Computed values

r²SCAN predicts that orthorhombic Mg₆Rh₅Ga in Immm has a G of 53.9 GPa, a Young's modulus of 140 GPa, a Poisson ratio of 0.30, a ρ_calc of 6.71 g/cm3, a B of 116 GPa and an AU of 1.4.
r²SCAN gives orthorhombic SrAg₂O₃ in Pmmn a reflectivity at 450 nm of 33 %, a reflectivity at 550 nm of 42 %, a reflectivity at 633 nm of 46 % and a reflectivity at 650 nm of 47 %.